Computed values

Formula	Symmetry	Case	Method	Result	expt.
CaIrAl5Ga	P4mm	-	SCAN+rVV10	density of states within about 0.4 eV of the Fermi level 0.327 states/eV per atom	-
Ta₂Ru₃Co₃	P4mm	neutral ruthenium-site vacancy (V_Ru) (next to 4 Co, 4 Ru and 4 Ta), calculated in a cell of 32 atoms	DFT-PBEsol	density of states within about 0.4 eV of the Fermi level 1.135 states/eV per atom	-
Y10In3Te3	P-62m	neutral In-on-Y antisite (next to 2 In, 3 Te and 10 Y), 32-atom cell	r²SCAN+SOC	density of states within about 0.4 eV of the Fermi level 0.685 states/eV per atom	-
xifengite (Fe₅Si₃)	-	-	PBEsol+SOC	density of states within about 0.4 eV of the Fermi level 0.940 states/eV per atom; largest spin moment on one atom 1.810 μB; largest orbital moment on one atom, in size 0.044 μB	ordered moment = 1.05 μB (D8_8 (Mn5Si3 type), for Fe, 0 K, 4d site)
Sc₂SnAs	R3̄m	-	HSE12s	density of states within about 0.4 eV of the Fermi level 0.296 states/eV per atom	-
LaIr₃Zn₂	P6/mmm	neutral native zinc interstitial (Znᵢ), calculated in a cell of 36 atoms	DFT-HSE06	density of states within about 0.4 eV of the Fermi level 0.448 states/eV per atom	-
Hf₂Nb₂S₅Te₃	Pm	-	rVV10	density of states within about 0.4 eV of the Fermi level 0.527 states/eV per atom	-
NbIr2Rh	P4/mmm	Zr substituting for Nb, 1 in 8	r²SCAN+SOC	density of states within about 0.4 eV of the Fermi level 0.448 states/eV per atom	-
Ba₃Sr₂Sb₃	P6₃/mcm	-	DFT-HSE06	density of states within about 0.4 eV of the Fermi level 0.325 states/eV per atom	-
Pt₄Cu₃Al₃	P3m1	-	rev-vdW-DF2	density of states within about 0.4 eV of the Fermi level 0.351 states/eV per atom	-
MgNi₂In₄	R3̄m	substitutional zinc impurity at the nickel site (Zn_Ni), 1/8 substitution	DFT-r2SCAN	density of states within about 0.4 eV of the Fermi level 0.432 states/eV per atom	-
Y4NiRu3Ga	Cm	-	HSEsol	density of states within about 0.4 eV of the Fermi level 0.494 states/eV per atom	-